With HSE06 hybrid DFT, we obtain for Sn₂Cs₂Br₃Cl₂I (Amm2) (remark: doubtful: the cell and its end members may not have kept one structure) an energy of mixing from Cs2Sn2Cl5I and Cs2Sn2Br5I in the Amm2 structure of 4.662 meV/atom.
With SCAN, we obtain for Sn₂Cs₂Br₄ClI (Amm2) (remark: doubtful: it includes the strain energy of another functional's geometry) an energy of mixing from Cs2Sn2Cl5I and Cs2Sn2Br5I in the Amm2 structure of -0.916 meV/atom.